First-principles data

r2SCAN gives Cu15Al4Ge (P4/mmm) a shortest Cu–Al bond length of 2.57 Å, a Cu–Cu nearest-neighbor distance of 2.57 Å and a shortest Cu–Ge bond length of 2.58 Å.
r2SCAN gives Na₂H₂Se (C2/c, no. 15) an energy separation between the two highest valence bands of 0.00 eV.
r2SCAN gives Mg₂Zn₂Ga₇ intermetallic (C2/m, no. 12) a reflectance at 450 nm of 82 %, a reflectance at 550 nm of 82 %, a reflectance at 633 nm of 82 % and a reflectance at 650 nm of 82 %.
r2SCAN predicts that K₂MoAs₂O₉ (P2₁/c, no. 14) has a hole effective mass mh* at 14° from the (100) normal of 4.0 m_0.